First-principles data

According to r²SCAN, tetragonal Ge3Hf8Ni (P422) has an excess enthalpy over a mechanical mixture of I4/mcm Hf2Ge and I4/mcm Hf2Ni of 36.81 meV per atom.